(10-10)-oriented Ba4Ge3S9Cl2 surface (P63), outermost layer S (out of BaS), subsurface a half layer of Cl, Ba (out of BaS) and S, from the bulk band edges
functional: HSE06
CBM depth below vacuum: 3.52 eV

BaPtCl6 (C2/c), interstitial Ba, in equilibrium with the phases into which the crystal would decompose
functional: r2SCAN+rVV10 with HSE06 band edges
remark: further charges may be stable
formation energy for EF in the middle of the band gap: 0.55 eV

MgAu5Ga (P4/mmm), (001) surface, ending in Ga over 2 Au
functional: r2SCAN
work function Φ: 4.41 eV

wurtzite AlN (P63mc), C on N's site next to C on N's site
functional: HSE06
remark: C_N–C_N(+4) may not be converged; C_N–C_N(+3) may not be converged
(4+/3+) transition level above the valence band: 0.87 eV
(4+/3+) transition level below the conduction band: 4.73 eV

(103)-oriented Sc2O2Te surface (I4/mmm), outermost layer O, subsurface Sc2Te
functional: r2SCAN
work function Φ: 3.88 eV

CuAu-ordered GaAs0.5P0.5, substitutional O on the As site, at the defect's most favorable μ limit
functional: r2SCAN with HSE06 band edges
ΔEf(q = +1) with the Fermi energy at the VBM: 1.37 eV
ΔEf(q = 0) with the Fermi energy at the VBM: 2.39 eV
ΔEf(q = -1) with the Fermi energy at the VBM: 3.16 eV

(110)-oriented BiCa2Ba2SbS surface (I4mm), outermost layer a half layer of Ca, subsurface Ba2BiSbS, from the bulk band edges
functional: HSE06
CBM depth below vacuum: 1.75 eV

(210)-oriented ordered AlSb0.75As0.25 surface (P-43m), outermost layer a half layer of SbAs, subsurface Al
functional: r2SCAN+rVV10
filled surface-state level above Ev: 0.34 eV
tensile surface stress τ averaged over in-plane directions: 0.7 N/m

(010)-oriented orthorhombic GaFeO3 surface, outermost layer O, subsurface a half layer of O and Fe
functional: r2SCAN+U
site-projected magnetic moment of the outermost Fe atoms: 3.70 μ_B

Hg2SrO2Cl2 (P21/c), Sr monovacancy, chemical potentials set by the host's decomposition products
functional: r2SCAN with HSE06 band edges
remark: further charges may be stable
ΔEf(q = +2) with the Fermi energy at the VBM: 2.26 eV
ΔEf(q = 0) with the Fermi energy at the VBM: 4.12 eV
ΔEf(q = -1) with the Fermi energy at the VBM: 5.32 eV
ΔEf(q = -2) with the Fermi energy at the VBM: 6.75 eV

CaAgP (P-62m), La on Ca's site, in the growth that favours it most
functional: r2SCAN with HSE06 band edges
ΔEf(q = +1) with the Fermi energy at the VBM: 0.71 eV
ΔEf(q = 0) with the Fermi energy at the VBM: 0.86 eV

In2AgAsS2 (I-4m2), In on the Ag site, at the defect's most favorable μ limit
functional: r2SCAN+rVV10 with HSE06 band edges
remark: further charges may be stable
formation energy for EF in the middle of the band gap: -0.22 eV

chalcopyrite SnZnP2 (I-42d), Sn monovacancy
functional: r2SCAN with HSE06 band edges
remark: further charges may be stable
unpaired electron number in the q = +2 state: 0.00
unpaired electron number in the q = +1 state: 1
unpaired electron number in the q = 0 state: 0.00

GaAs, substitutional O on the As site paired with As on the Ga site
functional: HSE06
remark: the host may rearrange around O_As(-1)
binding energy of the complex for As(Ga)^× + O(As)′ → (As(Ga)-O(As))′ (positive means attraction): 1.52 eV

SnZnCu2Se3S (P1), substitutional Li on the Zn site, at the defect's most favorable μ limit
functional: r2SCAN with HSE06 band edges
ΔEf(q = 0) with the Fermi energy at the VBM: 0.61 eV
ΔEf(q = -1) with the Fermi energy at the VBM: 0.65 eV

C12H8CdN8S2 (P-1), neutral H monovacancy, Wyckoff position 2i (0.43, 0.51, 0.23), H-rich limit
functional: r2SCAN+rVV10
E_form: 2.71 eV